{"formula": "MnRb₂Se₂", "sg": "Ibam", "case": "substitutional potassium impurity at the rubidium site, 1 out of 12", "xc": "HSE", "remark": "not the ground state", "energy of substitution [eV]": 0.01}
{"formula": "pentaniobium trisilicide", "sg": "Fmmm", "case": "Ti_Nb defect (11-fold site), 1 out of 20", "xc": "PET-OMAD-S (machine-learned potential)", "energy of substitution [eV]": -0.22}
{"formula": "RbPS3", "sg": "Immm", "case": "As_P defect, 1 out of 8", "xc": "r²SCAN", "energy of substitution [eV]": 1.15}
{"formula": "tetradymite-type Sb2SeTe2", "sg": "R-3m", "case": "Ti_Sb defect, 1 out of 14", "xc": "MACE-MPA-0+D3(BJ) (machine-learned potential)", "energy of substitution [eV]": -1.41}